According to LDA, a 2D slab of WMoS4 has a mean distance to the closest neighbouring atom of 2.382 angstrom, a thickness excluding van der Waals radii of 3.117 angstrom, a lattice constant a of 3.122 angstrom, a lattice parameter b of 5.408 angstrom and an average of the 3 shortest interatomic distances from the S site of 2.383 angstrom.

At the PBE+D3(BJ) level, SnGeS4 (#10) (shear strain of +2.25% between the [010] and [001] directions) shows a mean distance to the closest neighbouring atom of 2.453 angstrom, a d_min(Sn–first shell) of 2.540 angstrom and a distance from Sn to its farthest first-shell neighbor of 2.571 angstrom.

According to PBEsol, AgLiP2S6 (#5) (-1.5% equibiaxial strain in (010), other strain components zero) has a mean distance to the closest neighbouring atom of 2.142 angstrom, a d_min(Ag–first shell) of 2.579 angstrom and a distance from Ag to its farthest first-shell neighbor of 2.581 angstrom.

At the r2SCAN+D3(BJ) level, HfSnS2Se2 (P3m1) (-2.25% uniaxial strain along [11-20], other dimensions held) shows a mean distance to the closest neighbouring atom of 2.587 angstrom, a d_min(Hf–first shell) of 2.534 angstrom and a distance from Hf to its farthest first-shell neighbor of 2.674 angstrom.

At the PBE level, a sheet of InGaNb2S4Se4 (on the lattice of ScInNb2S4Se4) shows a mean distance to the closest neighbouring atom of 2.452 angstrom, a thickness excluding van der Waals radii of 3.240 angstrom and an average of the 6 shortest interatomic distances from the Ga site of 2.663 angstrom.

According to PBEsol, ZrHfSnPbO6 (#216) (keeping the PbSnHfTiO6 lattice) has a mean distance to the closest neighbouring atom of 2.162 angstrom and an average of the 6 shortest interatomic distances from the Zr site of 2.010 angstrom.

According to PBE, Zr3HfO8 (#71) (keeping the HfNb3O8 lattice) has a mean distance to the closest neighbouring atom of 2.054 angstrom and an average of the 6 shortest interatomic distances from the Zr site of 2.070 angstrom.

According to PBEsol, AlGa2Sb3 (#119) (-3% equibiaxial strain in (001), other strain components zero) has a mean distance to the closest neighbouring atom of 2.599 angstrom, a d_min(Ga–first shell) of 2.595 angstrom and a distance from Ga to its farthest first-shell neighbor of 2.598 angstrom.

According to PBE, a 2D slab of antimony sulfide (-1.6% uniaxial strain along the shortest lattice vector) has a mean distance to the closest neighbouring atom of 2.712 angstrom, a thickness excluding van der Waals radii of 6.555 angstrom, a d_min(S–first shell) of 2.665 angstrom, a distance from S to its farthest first-shell neighbor of 2.904 angstrom and an in-plane transverse strain of 0.418 %.

At the PBE level, a 2D slab of GaHgSSe (biaxially strained in plane by +2%) shows a mean distance to the closest neighbouring atom of 2.536 angstrom, a thickness excluding van der Waals radii of 5.571 angstrom, a d_min(Se–first shell) of 2.861 angstrom and a distance from Se to its farthest first-shell neighbor of 2.861 angstrom.

According to PBE, HfSc6MgO12 (#5) (-1.5% equibiaxial strain in (001), other strain components zero) has a mean distance to the closest neighbouring atom of 1.997 angstrom, a d_min(Mg–first shell) of 2.024 angstrom and a distance from Mg to its farthest first-shell neighbor of 3.144 angstrom.

According to PBE, Ba2OTe (R-3m) (+1.5% biaxial strain in the (11-20) plane, other dimensions held) has a mean distance to the closest neighbouring atom of 3.058 angstrom, a d_min(Te–first shell) of 3.414 angstrom and a distance from Te to its farthest first-shell neighbor of 3.437 angstrom.

At the PBEsol level, TaSi2CGe2 (#156) (keeping the PbSi2CGe2 lattice) shows a mean distance to the closest neighbouring atom of 2.274 angstrom and an average of the 10 shortest interatomic distances from the Ta site of 3.015 angstrom.

At the r2SCAN level, AgTa (#65) (keeping the WAg lattice) shows a mean distance to the closest neighbouring atom of 2.686 angstrom and an average of the 14 shortest interatomic distances from the Ta site of 2.976 angstrom.

At the r2SCAN level, InGaNSb (P3m1) (on the lattice of InAlNSb) shows a mean distance to the closest neighbouring atom of 2.190 angstrom and a mean distance between the Ga site and its first-shell neighbors of 1.939 angstrom.

At the PBE level, Cd2Pb8S5Te5 (#8) (uniaxial [100] strain of +2%, laterally clamped) shows a mean distance to the closest neighbouring atom of 2.870 angstrom, a d_min(Cd–first shell) of 2.616 angstrom and a distance from Cd to its farthest first-shell neighbor of 2.929 angstrom.